Calculated properties

Calculations on the complex formed by oxygen-site fluorine and oxygen-site fluorine (F$_\text{O}$–F$_\text{O}$) in C-type yttrium oxide (charge -1, spin 1/2, about C1 symmetry, nucleus: Y with 6 O at 2.25 to 2.37 Å, 3.67 Å from the atom with the most spin) with PBEsol on HSE06 geometries (remark: hardly checked against measurements for such a metal; the orbital term is left out, and may be large; the isotropic part lacks core polarization) yield an isotropic part of the ⁸⁹Y hyperfine tensor of -18.4 MHz and a ⁸⁹Y dipolar hyperfine coupling constant T (A∥ = A$_{iso}$ + 2T) of -2.76 MHz.